DFT results

With r²SCAN, we obtain for ordered AlSb₀.₅P₀.₅ in P4̄m2, no. 115 a cell volume per atom of 24.7 Å3/atom.

With GGA-PBE, we obtain for the (11-20) surface of PbGe2C in P-6m2 (3.9 Å film) a DOS within ~0.2 eV of E_F of 0.575 states/eV per atom.

Calculations on ordered Al₀.₅In₀.₅ in P4/mmm, no. 123 with GGA-PBEsol yield a ρ_0λ along c of 5.011 10⁻¹⁶ Ω m².

With DFT-LDA, we obtain for a neutral Se antisite on the Te site (Se_{Te}) in ordered MgSe₀.₅Te₀.₅ in Pmn2₁, no. 31 (32-atom cell, from the pure elements) (remark: doubtful: it includes the strain energy of another functional's geometry) a formation energy E_f of -0.66 eV.

Calculations on Pb3S2Se in I4/mmm with GGA-PBE yield an a-axis lattice constant of 4.302 Å, a c-axis lattice parameter of 18.23 Å, a mass density of 7.528 g/cm³, an avg. NN distance r_NN of 2.995 Å and a shortest interatomic distance of 2.972 Å.

With MACE-MPA-0 (machine-learned potential), we obtain for VTiZrN₃ in P3m1, no. 156 an isotropic shear modulus μ (Hill approximation) of 116.9 GPa, a Hill Young's modulus E_H of 302.6 GPa, an elastic modulus C11 of 387.4 GPa, an elastic modulus C12 of 153.6 GPa, an elastic modulus C13 of 185.9 GPa and an elastic modulus C33 of 382.4 GPa.

With GGA-PBEsol, we obtain for AlFeMo in I4mm, no. 107 a Debye temperature from elastic constants of 544.6 K.

Calculations on C at the N position (C_{N}) (next to 3 Hf and 3 Zr) in ordered Hf₀.₄Zr₀.₆N in C2/m, no. 12 (1 in 15) with GGA-PBE yield a DOS within ~0.4 eV of E_F of 0.315 states/eV per atom.

With r²SCAN, we obtain for ordered Hf₀.₅Zr₀.₅SiO₄ in I4̄, no. 82 (remark: doubtful: it includes the strain energy of another functional's geometry) an enthalpy of formation of -3.43 eV/atom.

With GGA-PBE, we obtain for neutral interstitial F (Fᵢ) in ordered SnGe₀.₅Si₁.₅N₄ in Imm2, no. 44 (28-atom cell, from the pure elements) a formation energy E_f of 0.14 eV.

Calculations on the (010) ordered Si₀.₅Sn₀.₅ surface in Amm2, no. 38 (8.4 Å film, hydrogen-capped) with GGA-PBEsol yield a surface formation energy with respect to the bulk and H₂ molecules of 0.365 J m-2.

With PBEsol+D3, we obtain for a neutral missing O atom (v_{O}) (site 4 of 6) in ordered In₀.₅Ga₁.₅O₃ in Cm, no. 8 (30-atom cell, from the pure elements) (remark: doubtful: it includes the strain energy of another functional's geometry) a formation energy E_f of 4.47 eV.

With HSE03, we obtain for the (001) ReSTe surface in F4̄3m, no. 216 (10.2 Å film) a work function of 4.74 eV.

Calculations on MoW₂Si₆ in C2/m, no. 12 with DFT-LDA yield a DOS within ~0.4 eV of E_F of 0.133 states/eV per atom.

Calculations on a nanosheet of HfSSe in C2/m, no. 12 (1 layer) with r²SCAN yield an E_vac − E_CBM of 5.15 eV.

With rev-vdW-DF2, we obtain for a neutral Ti antisite on the Mo site (Ti_{Mo}) in MoTiN₂ in P3̄m1, no. 164 (under +0.5% of biaxial strain in the (0001) plane, 36-atom cell) a DOS within ~0.4 eV of E_F of 0.433 states/eV per atom.